DFT results

Crystal	Case	Theory	Average Ti-O bond length to the surface before the kick [Å]	net Bader charge of the kicked titanium atom prior to recoil [e]	pre-recoil average Bader net charge of the oxygen atoms bonded to it [e]
(100) surface of TiN, bare before 11.2 N per nm² were replaced by O	recoil ejection of Ti from the surface, Ti recoil perpendicular to and away from the surface, site 0.88 Å below the outermost atom, 5 Ti–O surface bonds, cell area 0.71 nm², 0 K	DFT-r2SCAN	2.15	1.43	-1.41